Computed values

bare Cu(111) slab, surface Cu atom (bonded to 9 Cu, and to C of the adsorbate; level with the adsorbate-free surface's top heavy atom; one of 3 alike) beside reacted COS (split into CO (on Cu) and S (on Cu)), coverage 1.14 per nm² / r2SCAN+rVV10 (remark: other products may be lower) / Cu-Cu bond length (min): 2.50 Å / longest Cu–Cu bond length: 2.55 Å / bond length between surface Cu and adsorbate C: 2.02 Å